First-principles data

Experimentally, ZnO (P63mc) has a formation enthalpy of -348.28 kJ/mol (298.15 K). We ran r2SCAN+rVV10 on B3 zinc oxide and found that its E_form is -1.7 eV atom⁻¹. We ran r2SCAN+rVV10 on a (001) slab of cesium palladium fluoride (Cs3PdF5) [P4/mbm, No. 127] and found that its E_surf is 0.4 J/m². When Ca3Ge3O12Tm2 garnet is calculated with r2SCAN, the crystallographic density D_x is 5.59 g cm⁻³ and the energy relative to competing phases is -32 meV atom⁻¹. When cadmium telluromolybdate [P-421m, No. 113] is calculated with r2SCAN+D4, the static dielectric constant κ is 24. When Au2ZrAl intermetallic [Fm-3m, No. 225] is calculated with r2SCAN, the total magnetic moment per atom is 0.0 μB/atom. We ran r2SCAN on rubidium copper tin telluride (Rb2Cu2SnTe4) [C2/c, No. 15] and found that its modulus of elasticity in shear is 9 GPa and its elastic modulus (E) is 24 GPa. When calcium cobalt oxide (Ca2CoO3) [Immm, No. 71] is calculated with r2SCAN+rVV10 (remark: the magnetic order is undecided), the largest site-resolved magnetic moment is 0.88 Bohr magnetons, the volume magnetization μ_0M is 0.16 T and the lowest energy among non-FM spin configurations, referenced to FM is 1 meV per magnetic atom. When Rb2Ag2Zn intermetallic [Immm, No. 71] (spin-orbit: if heavy) is calculated with r2SCAN, the ω_log (r2SCAN, with any SOC correction) is 6.7 meV, the defect-free London length λ_L calculated with r2SCAN, including the spin-orbit correction if any is 53 nm, the ξ_0 (clean limit, r2SCAN + any SOC correction) is 2966 nm, the electron–phonon coupling constant times mean square phonon energy (r2SCAN, including any spin–orbit correction) is 29 meV² and the thermodynamic critical field H_c at 0 K is 2 mT. We ran r2SCAN on a (101) slab of yttrium zirconium silicide (Y2Zr3Si4) [P41212, No. 92] and found that its E_surf is 1.7 J/m². When barium arsenide (Ba7As3) [P63mc, No. 186] is calculated with r2SCAN (remark: the magnetic order is undecided), the largest site-resolved magnetic moment is 0.09 Bohr magnetons, the volume magnetization μ_0M is 0.03 T and the magnitude of the spin polarization at the Fermi level is 98 %. We ran r2SCAN+rVV10 on SbSe3Sn [R3m, No. 160] and found that its plasma frequency ω_p along a is 3.09 eV, its Drude plasma frequency for E ∥ b is 3.09 eV, its plasma frequency along the c axis is 2.97 eV and its intraband plasma frequency maximised over crystal directions is 3.09 eV. We ran r2SCAN on Mg7Ag2 [P-3m1] and found that its crystallographic density D_x is 3.53 g cm⁻³, its energy relative to competing phases is 41 meV atom⁻¹, its cohesive energy per atom is 2.05 eV atom⁻¹ and its electronic DOS g(E_F) is 0.29 per eV per atom. We ran r2SCAN on Mg2Cu3Zn intermetallic [R-3m, No. 166] and found that its bulk elastic modulus is 98 GPa. When silver magnesium indium sulfide (AgMgInS3) [Cm, No. 8] is calculated with HSE06 with spin-orbit coupling where it matters, at 300 K, the density of states effective mass of holes calculated with the HSE06 hybrid functional is 2.49 m_e. When TiCuSi [Pnma] is calculated with r2SCAN, the crystallographic density D_x is 5.68 g cm⁻³, the energy relative to competing phases is -39 meV atom⁻¹, the cohesive energy per atom is 4.99 eV atom⁻¹ and the electronic DOS g(E_F) is 0.56 per eV per atom. When calcium nickel silicide (CaNi5Si2) [Immm, No. 71] is calculated with isotropic Eliashberg theory in PBEsol, the isotropic Eliashberg T_c is 0.0 K.